{"formula": "thermal ALD of Ru on Ru(0001) from Ru(CH2CHCHCH2)(PhEt), then chd", "case": "doses: 10 Pa for 2 s then 100 Pa for 10 s, with 5 s purges, PhEt: ethylbenzene, chd: 1,3-cyclohexadiene", "xc": "a mean-field microkinetic model on optB88-vdW//rev-vdW-DF2 (worse than guessing on published processes)", "remark": "this model missed its lab check; the precursor already loosens a ligand as it lands; the model has no sink for the precursor's carbon, so any that stays limits growth; no growth of Ru, with solid C favoured; that may be false, as this functional puts deposition too far uphill", "net Ru deposition per ALD cycle at 200 °C [atoms/nm²]": 0.00, "net Ru deposition per ALD cycle at 400 °C [atoms/nm²]": 0.00}